Calculated properties

aqueous conversion of [VO(C6H6O7)(OH)(H2O)] (distorted octahedral, singlet, ligand bound by 1 alcohol O and 2 carboxyl O, protonated at carboxyl O ×2) to [VO(C6H7O7)(OH)2] (octahedral, singlet, ligand bound by 1 alcohol OH and 2 carboxyl O, protonated at carboxyl O ×2 and coordinated alcohol O), balanced by liquid water; ligand, in any protonation state: citrate; r2SCAN-D4/SMD//B3LYP-D4 with no outer waters (remark: not checked against measurements); standard Gibbs energy change at 25 °C 12.9 kJ/mol
wurtzite gallium nitride, B-for-N substitution, defect charge -1, spin moment 1 μB, n_def = 1×10²⁰ cm⁻³, scattering by free carriers excluded, direction-averaged; HSE06 (partly with r2SCAN force constants) + T-matrix and Boltzmann transport (remark: the same calculation in r2SCAN missed its lab check on dopants that give free carriers; the defect's scattering is probably a little low; leaves out scattering by the defect's spin or reorientation; the change in the bonds probably reaches beyond the atoms calculated; from a small supercell, whose images affect the defect strongly); reduction of the lattice thermal conductivity at 300 K 61 %; added thermal resistivity at 300 K 6.5 m K/kW
a shorted capacitor of polar (Pca21) Hf0.5Zr0.5O2 (001) between W(110) electrodes, 8 cation planes thick, ordered alloy, bcc W strained to fit the film, abrupt single-domain model, polarization counted from cubic fluorite, with Pt in place of the metal of the electrode's first plane at its top interface; r2SCAN+rVV10 (remark: not checked against measurements; an electrode reconstructed; such voltages were far off in lab checks, mostly with the wrong sign); built-in voltage (top electron barrier minus bottom, at zero displacement field) 0.70 V
Rh(111) (clean), band of the skeletal bend at B bonded to two F and two Rh (mixed with the symmetric B-F stretch of F bonded to B; the higher in wavenumber of 2 such; one mode per cell) at the reacting site before the step F* + BF2* → BF3 (earlier: BF3 dissociates at its bond to F), simulation cell of 1.0 nm²; r2SCAN+rVV10 (remark: such values missed their lab check in r2SCAN+rVV10); harmonic wavenumber 550 cm-1
intermediate of the gas-phase reaction Ru(C2H5)Cp(CO)2 + HOSiH2OSiH2OH → Ru(OSiH2OSiH2OH)Cp(CO)2 + C2H6, singlet, whose only reacting bonds are the old Ru-C and the old H-O and the new H-C; path: proton relay through the neighboring OH; second reactant: a molecular model of a pair of neighbouring silanols; surface modeled: silica; ωB97M-V//ωB97X-D3(BJ) (remark: not checked against measurements); enthalpy at 298 K relative to the separated reactants 107.7 kJ/mol
aqueous species Sb(C6H4O7)(H2O)2⁻, roughly square pyramidal, singlet, ligand bound by 1 alcohol O and 2 carboxyl O; ligand, in any protonation state: citrate; ωB97M-V/SMD//B3LYP-D4 with no outer waters; Wiberg bond order from Sb to the ligand's alcohol O 0.65; lowest Wiberg bond order from Sb to the ligand's carboxyl O 0.43; highest Wiberg bond order from Sb to the ligand's carboxyl O 0.48; lowest Wiberg bond order from Sb to water 0.21; highest Wiberg bond order from Sb to water 0.25
[Cr(C2H7O7P2)(H2O)5]²⁺ dissolved in water, octahedral, quartet, ligand bound by 1 phosphoryl O, protonated at alcohol O and phosphoryl O ×3; ligand, in any protonation state: 1-hydroxyethane-1,1-diphosphonate; ωB97M-V/SMD//B3LYP-D4 with no outer waters; intrinsic atomic orbital charge on Cr 1.59 e; intrinsic atomic orbital charge on the 1-hydroxyethane-1,1-diphosphonate ligand -0.46 e; mean intrinsic atomic orbital charge per water ligand 0.17 e; intrinsic atomic orbital charge on the most positive H 0.452 e; spin population on Cr 2.92
indium nitride (P6_3mc), WZ, [2-1-10] tension, other σij = 0; r2SCAN; Young's modulus (at small strain) 158 GPa
β-silicon nitride (P6_3/m), complex of H at an interstitial site and antisite Si on the N sublattice, N site with 3 Si ligands, mean bond length 1.74 Å, net spin moment 1 μB when the charge is -1 and 0 μB when it is -2, metastable geometry at charge -2; r2SCAN (remark: one charge is never the lowest (negative U); the pair isn't bound at some charges; such values missed their lab check); emission width at 0 K (hole capture at charge -2) 0.53 eV
an O vacancy with added 2 F near the interface of amorphous Al2O3 on SnO(001), 2.7 Å into the SnO from interface 1; HSE06+D3(BJ) (remark: one site in one model; its depth differs with its charge); net spin moment (charge state 0) 0.00 μB
cubic gallium phosphide, P-site vacancy, charge -3, atom: Ga with 3 P at 2.42 to 2.57 Å and 2 Ga at 2.84 Å, 1.8 Å from the defect; r2SCAN ΔSCF (remark: such values missed their lab check, which had only other elements; metastable, as the same atoms form a lower defect; one k-point can split like atoms by about 0.3 eV); core-level Ga 2p binding-energy shift (relative to the perfect crystal) -1.67 eV; initial-state part of the Ga 2p shift (relative to the perfect crystal) -1.49 eV; final-state (screening) part of the Ga 2p shift (relative to the perfect crystal) -0.18 eV
carbon dangling bond bonded to three Si with B substituted for the carbon atom, near the interface of Al2O3 on 4H-SiC(0001), 1.1 Å from the Al2O3/4H-SiC(000-1) C-face interface (interface 2), on the 4H-SiC side; HSE06 (remark: one site in one model); net spin moment (charge state -2) 0.00 μB; length of the B atom's shortest bond, to Si (charge state -2) 1.906 Å; intrinsic atomic orbital (IAO) charge of the B atom (charge state -2) -1.18 e
water attack on cluster-modeled ScN (ScF2(H2O)-NHSc(OH)2(H2O)) with Sc-N bond rupture in aqueous solution, +3 explicit H2O, pure H2O, hydrolysis; ωB97M-V/C-PCM//B3LYP-D4 (remark: this method missed its lab check; the change with temperature is unreliable; the metal has fewer neighbors than in many solids, so may react far more easily than its film; the metal may hold too few waters; ωB97M-V's barriers on metals are below measured ones; forms with a further bridge, which can be much lower, were left out); log10 of the Eyring rate per bond in s⁻¹ (80 °C, in pure water) 6.8; log10 of the Eyring rate per bond in s⁻¹ (160 °C, in pure water) 8.1
w-aluminum nitride, complex of a S-for-N substitution and a Mg-for-Al substitution, charge +1, spin 1/2, about Cs symmetry, nucleus: N with 3 Al at 1.90 to 1.96 Å and 1 Mg at 2.12 Å, with the most spin; PBEsol on HSE06 geometries; isotropic ¹⁴N hyperfine coupling a 10.3 MHz; axial ¹⁴N hyperfine coupling b (A∥ = a + 2b) 21.3 MHz; quadrupole coupling eQVzz/h of ¹⁴N 3.11 MHz; net spin on the atom (in its Voronoi cell) 0.457 electrons
amorphous InGaZnO4 with an amorphous SiO2 overlayer (model #2), In atom (bonded to 5 O at 2.05 to 2.23 Å and 1 F at 2.20 Å; bonded to the added F; 2.6 Å into the amorphous InGaZnO4 from the interface) at an O vacancy with added F (charge +1; 3.5 Å into the amorphous InGaZnO4 from the interface) in a stack; PBEsol ΔSCF on HSE06 geometries (remark: atoms' shifts narrowly missed their lab check; one small model of the interface); core-level In 3d binding-energy shift (relative to the same atom without the defect) 0.62 eV; initial-state part of the In 3d shift (relative to the same atom without the defect) 0.61 eV; final-state (screening) part of the In 3d shift (relative to the same atom without the defect) 0.01 eV
Ir(Me-amd)(CO)2 + H → Ir(CH3NC(CH2)NCH3)(CO)2 + H2 in the gas phase, Me-amd: N,N'-dimethylacetamidinate; PBE0-D3(BJ)//ωB97X-D3(BJ) (remark: the same calculation in ωB97M-V missed its lab check on transition metals' reaction enthalpies); reaction enthalpy at 298 K -30.0 kJ/mol
diamond-cubic germanium (Fd-3m), substitutional Nb, q = 0, S = 1/2, Nb displaced from the lattice site, akin to an interstitial–vacancy complex, defect density 1e20 cm⁻³; r2SCAN + T-matrix and Boltzmann transport (remark: this method missed its lab check; leaves out scattering by the defect's spin or reorientation; rough, as its electronic state depends on the k-points); lattice thermal conductivity at 200 K 37.0 W/(m K); lattice thermal conductivity at 400 K 22.0 W/(m K); lattice thermal conductivity at 600 K 16.1 W/(m K)
V2AlC (P63/mmc), N trapped at a vacancy of V; r2SCAN (remark: not checked against measurements); log10 of the vacancies per host atom needed to trap half of the N (100 °C) -3.0; log10 of the vacancies per host atom needed to trap half of the N (400 °C) -2.3; log10 of the vacancies per host atom needed to trap half of the N (800 °C) -2.0
Os/Ti(0001) (single adatom); RPBE (remark: the same calculation in r2SCAN+rVV10 missed its lab check on metal adatoms); adsorption energy from the free atom (negative if bound) -7.439 eV
MoSi2 (I4/mmm), Si vacancy; r2SCAN + dilute-defect thermodynamics (remark: this method missed its lab check on diffusion in compounds; may not be converged with the cell's size); effective (Arrhenius) formation energy at 300 °C (stoichiometric crystal) 2.39 eV; effective (Arrhenius) formation energy at 300 °C (0.2 at.% excess Mo) 0.62 eV; effective (Arrhenius) formation energy at 300 °C (0.2 at.% excess Si) 3.59 eV
single Sr atom on Se-deficient freestanding monolayer GaSe, one Se atom removed from the top surface; rev-vdW-DF2 on r2SCAN+rVV10 geometries (remark: not checked against measurements; from below, a trap on the path costs more to leave); barrier to pass through the sheet from where it lands (from above) 1.10 eV; barrier to pass through the sheet from where it lands (from below) 0.97 eV
single F atom on a pristine freestanding 1H-MoS2 monolayer; r2SCAN+rVV10 (remark: bonds of the sheet break open; the atom probably desorbs more easily than it passes); zero-point correction to the barrier to pass through the sheet from where it lands 0.03 eV
ditungsten carbide (P-31m), vacancy-mediated migration of In, substitutional on the W site, paired with V_W; RPBE on r2SCAN geometries (remark: not checked against measurements; the host rearranges differently round the pair and the lone vacancy); solute-vacancy binding energy (positive if they attract) 0.89 eV
clean (100) surface of TiN, surface N atom (bonded to 5 Ti, and to C of the adsorbate; 0.3 Å below the adsorbate-free surface's top heavy atom) beside reacted CF (split into C (on N and Ti) and F (on Ti)), surface coverage 0.86 nm⁻²; PBEsol ΔSCF on r2SCAN+rVV10 geometries (remark: its lab check passed, but had no case like this; other products may be lower); core-level N 1s binding energy (from the Fermi level, calibrated to one measured line) 398.69 eV; core-level N 1s binding-energy shift (relative to the substrate's own line) 1.26 eV